We ran DFT (r2SCAN) on O28Rb6V11 in P1 (remark: the magnetic order is undecided) and found that its total magnetic moment per atom is 0.11 μ_B/atom. We ran DFT (r2SCAN) on AuBiBr6Cs2 in Fm-3m and found that its total magnetic moment per atom is 0.00 μ_B/atom.